First-principles data

Crystal  System  Theory  Remark  Smallest eigenvalue of the on-site force-constant matrix of Li [eV/Å²]  on-site force constant of Li along the intermediate principal axis [eV/Å²]  on-site force constant of Li along the stiffest direction [eV/Å²]
3C-silicon carbide  Li_Si, neutral, 3 unpaired electrons  PBEsol  from a small supercell, whose images affect the defect strongly  4.9  5.2  5.2